triclinic copper gold fluoride (CuAuF5) (space group P-1, triclinic) | r²SCAN | spacing between the uppermost valence band and the next one of like spin: 0.63 eV
triclinic strontium yttrium fluoride (Sr2YF8) (space group P-1, triclinic) | r²SCAN | spacing between the uppermost valence band and the next one of like spin: 0.00 eV
trigonal Co1 I1 O6 Rh1 (space group P-31c, trigonal) | r²SCAN | spacing between the uppermost valence band and the next one of like spin: 0.01 eV
TlCuMnS2 (space group I-4m2) | r²SCAN | spacing between the uppermost valence band and the next one of like spin: 0.00 eV
tetragonal potassium silver bromide (K2AgBr4) (space group P4/mmm, tetragonal) | r²SCAN+rVV10 | spacing between the uppermost valence band and the next one of like spin: 0.91 eV
triclinic F3 O3 V2 (space group P1, triclinic) | r²SCAN+U | spacing between the uppermost valence band and the next one of like spin: 1.19 eV
In2CrSnCl6 (space group P-1) | r²SCAN+U+rVV10 | spacing between the uppermost valence band and the next one of like spin: 0.98 eV
triclinic C24H36CoN2O8 (space group P1, triclinic) | r²SCAN+rVV10 | spacing between the uppermost valence band and the next one of like spin: 0.19 eV | energy separation between the spin-up and spin-down valence-band maxima: 0.08 eV
monoclinic In1 O8 P2 V1 (space group C2/m, monoclinic) | r²SCAN+U | spacing between the uppermost valence band and the next one of like spin: 0.48 eV
K2(AsF6)F2 (space group C2/m) | r²SCAN | spacing between the uppermost valence band and the next one of like spin: 0.26 eV | energy separation between the spin-up and spin-down valence-band maxima: 0.48 eV
monoclinic potassium actinium neptunium telluride (K3Ac2NpTe6) (space group C2/m, monoclinic) | r²SCAN+rVV10 | spacing between the uppermost valence band and the next one of like spin: 0.06 eV
cubic Ca1 Cu3 Ga2 Nb2 O12 (space group Pn-3, cubic) | r²SCAN | spacing between the uppermost valence band and the next one of like spin: 0.00 eV
K2NaMnO4 (space group Fddd) | r²SCAN+U | spacing between the uppermost valence band and the next one of like spin: 0.00 eV
tetragonal manganese tantalum molybdenum oxide (MnTaMoO6) (space group P4_2nm, tetragonal) | r²SCAN+U | spacing between the uppermost valence band and the next one of like spin: 0.23 eV
monoclinic silver magnesium zirconium fluoride (Ag2MgZr2F14) (space group C2/m, monoclinic) | r²SCAN | spacing between the uppermost valence band and the next one of like spin: 0.06 eV
CaFeO2Br (space group C2/m) | r²SCAN+U | spacing between the uppermost valence band and the next one of like spin: 0.35 eV
CsLiTcI6 (space group P312) | r²SCAN+rVV10 | spacing between the uppermost valence band and the next one of like spin: 0.00 eV
monoclinic Au1 Ba1 O6 Se2 (space group C2/c, monoclinic) | r²SCAN | spacing between the uppermost valence band and the next one of like spin: 0.00 eV
CoIn2SnO6 (space group R3) | r²SCAN+U | spacing between the uppermost valence band and the next one of like spin: 0.04 eV
C4H12CuN2O6 (space group C2/c) | r²SCAN+rVV10 | spacing between the uppermost valence band and the next one of like spin: 0.00 eV
orthorhombic copper chromium hafnium sulfide (CuCrHfS4) (space group Imma, orthorhombic) | r²SCAN | spacing between the uppermost valence band and the next one of like spin: 0.00 eV
triclinic Co2 O24 P6 Ti3 V1 (space group P1, triclinic) | r²SCAN+U | spacing between the uppermost valence band and the next one of like spin: 0.55 eV | energy separation between the spin-up and spin-down valence-band maxima: 2.38 eV
trigonal Ga1 Ni1 O6 Te1 (space group P-31c, trigonal) | r²SCAN+U | spacing between the uppermost valence band and the next one of like spin: 0.00 eV
triclinic magnesium iron oxide (Mg3FeO4) (space group P-1, triclinic) | r²SCAN+U | spacing between the uppermost valence band and the next one of like spin: 1.05 eV